Simulation summary

With PBE0-D3(BJ), we obtain for gaseous As(OH) a R(As-O), central atom-ligand of 1.782 angstrom, an IAO charge on the central As of 0.36 e and a q_Bader(As), central atom of 0.57 e.
Calculations on the intermediate in the aqueous cleavage of the As-O bond of As(OH)2-OAs(OH)2 (a cluster model of the native oxide of a III-V compound of As) by acid hydrolysis with H3O⁺ (3 further explicit waters, etchant at 1 mol/L, associative path; at this point: adduct) with B3LYP-D4/C-PCM yield an interatomic distance r(As-O) for the bond to the departing group of 2.230 angstrom.